Calculated properties

rhombohedral ordered Ca₃P₀.₅As₁.₅ [R3̄m] by DFT-PBEsol -> crystal density 2.663 g/cm³, average nearest-neighbor distance ⟨dNN⟩ 2.888 Å, unit-cell parameter a 9.462 Å, unit-cell parameter c 11.97 Å, Ca-site bond length averaged over the 4 nearest neighbours 2.931 Å
cubic CuNi₂S₄ (copper nickel sulfide) [Fd3̄m] by DFT-PBE -> crystal density 4.647 g/cm³, average nearest-neighbor distance ⟨dNN⟩ 2.280 Å, unit-cell parameter a 9.597 Å, Ni-site bond length averaged over the 6 nearest neighbours 2.291 Å [experimental value: density = 4.76 g/cm³ (fletcherite), a = 9.52 Å (fletcherite)]
orthorhombic ordered Mg₀.₇₅Zn₀.₂₅O [Cmmm] by DFT-PBEsol -> crystal density 4.450 g/cm³, average nearest-neighbor distance ⟨dNN⟩ 2.101 Å, unit-cell parameter a 5.971 Å, cell parameter along the b axis 8.451 Å, unit-cell parameter c 2.992 Å, shortest interatomic distance involving Zn 2.135 Å
orthorhombic intermetallic WMo₃Ag₂Pt₂ [Pmm2] by DFT-PBEsol -> crystal density 14.64 g/cm³, average nearest-neighbor distance ⟨dNN⟩ 2.713 Å, unit-cell parameter a 4.518 Å, cell parameter along the b axis 5.427 Å, unit-cell parameter c 4.984 Å, Ag-site bond length averaged over the 12 nearest neighbours 2.792 Å
Cr3SnP [P-421m] by DFT-PBEsol (remark: doubtful) -> crystal density 6.940 g/cm³, average nearest-neighbor distance ⟨dNN⟩ 2.337 Å, unit-cell parameter a 5.508 Å, unit-cell parameter c 4.821 Å, Sn-site bond length averaged over the 14 nearest neighbours 2.922 Å
rhombohedral Sc₂Fe₁₇C₃ (scandium iron carbide) [R3̄m] by DFT-PBEsol -> crystal density 7.323 g/cm³, average nearest-neighbor distance ⟨dNN⟩ 2.015 Å, unit-cell parameter a 8.294 Å, unit-cell parameter c 12.28 Å, Sc-site bond length averaged over the 3 nearest neighbours 2.395 Å
NiAs-type BiNi [P6₃/mmc] by DFT-PBEsol -> crystal density 11.78 g/cm³, average nearest-neighbor distance ⟨dNN⟩ 2.642 Å, unit-cell parameter a 4.105 Å, unit-cell parameter c 5.169 Å, Ni-site bond length averaged over the 8 nearest neighbours 2.671 Å [experimental value: a = 4.07, c = 5.33 Å (anti-NiAs type, 298 K)]
cubic nickel(II) selenide [Fm3̄m] by DFT-PBEsol -> crystal density 7.756 g/cm³, average nearest-neighbor distance ⟨dNN⟩ 2.452 Å, unit-cell parameter a 4.903 Å, Ni-site bond length averaged over the 6 nearest neighbours 2.452 Å [experimental value: NiSe (mäkinenite, R3m): density = 7.23 g/cm³]
Ti2Sn2S7Se [P3m1] by rev-vdW-DF2 -> crystal density 4.112 g/cm³, average nearest-neighbor distance ⟨dNN⟩ 2.523 Å, unit-cell parameter a 3.572 Å, unit-cell parameter c 23.26 Å, Ti-site bond length averaged over the 6 nearest neighbours 2.465 Å
monoclinic LaLuTa₂O₈ (lanthanum lutetium tantalum oxide) [P2] by DFT-r2SCAN -> crystal density 8.605 g/cm³, average nearest-neighbor distance ⟨dNN⟩ 1.991 Å, unit-cell parameter a 5.188 Å, cell parameter along the b axis 5.599 Å, unit-cell parameter c 5.372 Å, β (conventional cell) 96.34 deg
orthorhombic intermetallic ZrMo₃Fe₃Sn₆ [Cmm2] by DFT-PBE -> crystal density 8.682 g/cm³, average nearest-neighbor distance ⟨dNN⟩ 2.778 Å, unit-cell parameter a 5.446 Å, cell parameter along the b axis 9.614 Å, unit-cell parameter c 9.198 Å, average distance from the Sn site to its first coordination shell 2.842 Å
monoclinic In₂GaSc₃N₆ (indium gallium scandium nitride) [Cm] by DFT-PBEsol -> crystal density 5.123 g/cm³, average nearest-neighbor distance ⟨dNN⟩ 2.053 Å, unit-cell parameter a 12.21 Å, cell parameter along the b axis 3.489 Å, unit-cell parameter c 8.037 Å, β (conventional cell) 101.2 deg
rhombohedral CuTaO₃ (copper tantalum oxide) [R3̄c] by DFT-PBE -> crystal density 8.576 g/cm³, average nearest-neighbor distance ⟨dNN⟩ 2.016 Å, unit-cell parameter a 5.233 Å, unit-cell parameter c 14.33 Å, Cu-site bond length averaged over the 6 nearest neighbours 2.452 Å
Sc2NbVGa4Sb4 [C222] by DFT-PBEsol -> crystal density 7.304 g/cm³, average nearest-neighbor distance ⟨dNN⟩ 2.748 Å, unit-cell parameter a 9.144 Å, cell parameter along the b axis 9.249 Å, unit-cell parameter c 5.375 Å, average distance from the Ga site to its first coordination shell 3.081 Å
CuZn2O3 [P3m1] by DFT (LDA) -> crystal density 5.994 g/cm³, average nearest-neighbor distance ⟨dNN⟩ 1.927 Å, unit-cell parameter a 3.165 Å, unit-cell parameter c 7.738 Å, Cu-site bond length averaged over the 4 nearest neighbours 1.930 Å
HfNb2C2Si [P3m1] by DFT-PBE -> crystal density 8.387 g/cm³, average nearest-neighbor distance ⟨dNN⟩ 2.301 Å, unit-cell parameter a 3.238 Å, unit-cell parameter c 9.080 Å, average distance from the Nb site to its first coordination shell 2.244 Å
pyrite-type germania by DFT-PBEsol -> crystal density 6.648 g/cm³, average nearest-neighbor distance ⟨dNN⟩ 1.925 Å, unit-cell parameter a 4.711 Å, Ge-site bond length averaged over the 6 nearest neighbours 1.925 Å [experimental value: GeO2 (phase not stated): density = 4.25 g/cm³]
orthorhombic PbGeSi [Imma] by DFT-PBEsol -> crystal density 6.287 g/cm³, average nearest-neighbor distance ⟨dNN⟩ 2.490 Å, unit-cell parameter a 3.905 Å, cell parameter along the b axis 4.295 Å, unit-cell parameter c 19.40 Å, Pb-site bond length averaged over the 4 nearest neighbours 2.873 Å
CsPbI3 [Pm-3m] by DFT-PBEsol -> crystal density 4.929 g/cm³, average nearest-neighbor distance ⟨dNN⟩ 3.378 Å, unit-cell parameter a 6.239 Å, I-site bond length averaged over the 2 nearest neighbours 3.119 Å [experimental value: a = 6.289 Å (cubic perovskite)]
antiperovskite lithium oxychloride by DFT (LDA) -> crystal density 2.232 g/cm³, average nearest-neighbor distance ⟨dNN⟩ 2.043 Å, unit-cell parameter a 3.774 Å, Li-site bond length averaged over the 2 nearest neighbours 1.887 Å [experimental value: a = 3.91 Å (antiperovskite)]
hexagonal copper monosulfide [P6₃mc] by r²SCAN+D3(BJ) -> crystal density 4.703 g/cm³, average nearest-neighbor distance ⟨dNN⟩ 2.217 Å, unit-cell parameter a 3.549 Å, unit-cell parameter c 6.189 Å, shortest interatomic distance involving Cu 2.217 Å [experimental value: CuS (P63/mmc): density = 4.6 g/cm³ (288 to 298 K)]
Sc2InGaSe6 [P-3m1] by DFT-PBE -> crystal density 4.656 g/cm³, average nearest-neighbor distance ⟨dNN⟩ 2.671 Å, unit-cell parameter a 4.344 Å, unit-cell parameter c 16.33 Å, average distance from the Se site to its first coordination shell 2.733 Å
cubic LaFeO3 [Pm-3m] by DFT-r2SCAN -> crystal density 6.837 g/cm³, average nearest-neighbor distance ⟨dNN⟩ 2.107 Å, unit-cell parameter a 3.892 Å, Fe-site bond length averaged over the 6 nearest neighbours 1.946 Å [experimental value: LaFeO3 (orthorhombic perovskite, Pbnm, Pnma): density = 6.705 g/cm³ (powder, XRD Rietveld refinement)]
orthorhombic AlGaPAs [Fmm2] by DFT-PBEsol -> crystal density 3.911 g/cm³, average nearest-neighbor distance ⟨dNN⟩ 2.393 Å, unit-cell parameter a 7.863 Å, cell parameter along the b axis 7.865 Å, unit-cell parameter c 22.25 Å